When an O atom (bonded to 3 In and 1 Zn; to 2 In and 1 Zn without the defect; 2.65 Å from the defect) at an O vacancy holding two H (charge 0; as two H on metals; the missing O was bonded to 2 In and 1 Zn; nearest metals In at 2.0 Å, In at 2.4 Å, Zn at 3.2 Å, Ga at 3.3 Å and Ga at 3.6 Å) in a-InGaZnO4 is calculated with DFT (r2SCAN) (remark: such values missed their lab check; a learned potential made the glass), the ¹⁷O NMR quadrupolar coupling parameter C_Q is 2.32 MHz and the asymmetry parameter η of the electric field gradient tensor is 0.82.